## (110) tetragonal N3 Ti2 V1 surface [I4/mmm, tetragonal], slab thickness = 8.3 Å
r2SCAN meta-GGA results
vacuum work function: 3.0 eV

## Mg2AuCd [Fm-3m], (110) surface, 4.7 Å film
RPBE results
vacuum work function: 3.8 eV